* LaNi2B2 (space group I4/mmm): GGA-PBE bulk modulus B 116 GPa